{"compound": "Sn2Pt2S7Se", "space_group": "Cm", "system": "sheet, 2 layers", "method": "r²SCAN+D3(BJ)", "remark": "doubtful", "electron affinity [eV]": 5.05}
{"compound": "SiSn(0001) slab", "space_group": "P6_3/mmc", "system": "hydrogen-terminated film, 20.7 Å thick", "method": "PBEsol", "electron affinity [eV]": 4.11}
{"compound": "Si(111) slab", "system": "hydrogen-terminated film, 9.5 Å thick", "method": "PBE", "electron affinity [eV]": 3.70}
{"compound": "Pb2SSe(110) slab", "space_group": "P4mm", "system": "15.3 Å thick", "method": "PBE", "electron affinity [eV]": 3.71}
{"compound": "strontianite (SrCO3)", "space_group": "Pnma", "system": "(010) surface, 10.3 Å film", "method": "LDA", "electron affinity [eV]": 2.57}
{"compound": "TiSiC2(11-20) slab", "space_group": "P3m1", "system": "8.0 Å thick", "method": "r2SCAN", "electron affinity [eV]": 3.33}
{"compound": "Ge3Sn", "space_group": "P-3m1", "system": "(10-10) surface, 3.6 Å film, hydrogen-capped", "method": "PBE+D3(BJ)", "electron affinity [eV]": 3.69}
{"compound": "InAlP2(11-20) slab", "space_group": "R3m", "system": "6.0 Å thick", "method": "HSE06", "electron affinity [eV]": 4.59}
{"compound": "Pd3P2S8", "space_group": "P-3m1", "system": "sheet, 3 layers", "method": "vdW-DF", "electron affinity [eV]": 4.62}
{"compound": "SnS(010) slab", "space_group": "Pnma", "system": "4.0 Å thick", "measured": "SnS (Pnma): electron affinity 3.65 eV (single crystal, 300 K, XPS and IPES)", "method": "HSE06", "electron affinity [eV]": 3.72}
{"compound": "MgO", "system": "(10-10) thin film, thickness ~14 Å, Cd replacing the outermost Mg atoms", "method": "PBEsol", "electron affinity [eV]": 3.99}
{"compound": "NaAg2SbS4(100) slab", "space_group": "I-42m", "system": "9.1 Å thick", "method": "HSE06@PBE", "electron affinity [eV]": 4.02}
{"compound": "ZnBi2Te4", "space_group": "R-3m", "system": "sheet, 1 layer", "method": "rev-vdW-DF2", "electron affinity [eV]": 4.66}
{"compound": "antifluorite Mg2Ge(111) slab", "system": "3.7 Å thick", "method": "WC", "electron affinity [eV]": 2.87}
{"compound": "ferroelectric orthorhombic HfO2(100) slab", "system": "10.4 Å thick", "measured": "HfO2 (phase not stated): electron affinity 2.5 eV", "method": "r2SCAN", "electron affinity [eV]": 2.89}
{"compound": "K2S", "space_group": "Fm-3m", "system": "(111) surface, 17.0 Å film", "method": "LDA", "electron affinity [eV]": 1.45}